First-principles data

## zinc-blende GaAs [F-43m], P on Ga's site, charge +1, spin 1/2, about C3v symmetry, nucleus: As with 4 Ga at 2.45 to 2.46 Å, 3.99 Å from the atom with the most spin, mean of 6 alike
HSE results
remark: the isotropic part lacks core polarization; in a test radical the isotropic part was over 25% off the all-electron value
principal HFCC A(⁷⁵As), smallest in magnitude: 40.5 MHz
⁷⁵As principal hyperfine coupling constant of intermediate magnitude: 41.9 MHz
⁷⁵As principal hyperfine coupling constant of largest magnitude: 51.2 MHz

## α-quartz SiO2 [P3221], F substituting for O paired with As substituting for Si, charge -1, spin 1/2, about C1 symmetry, nucleus: As with 3 O at 1.83 to 2.04 Å, part of the defect and with the most spin
HSE results
remark: this charge is never the stable one; the isotropic part lacks core polarization; in a test radical the isotropic part was over 25% off the all-electron value
principal HFCC A(⁷⁵As), smallest in magnitude: -66.0 MHz
⁷⁵As principal hyperfine coupling constant of intermediate magnitude: -79.7 MHz
⁷⁵As principal hyperfine coupling constant of largest magnitude: 801 MHz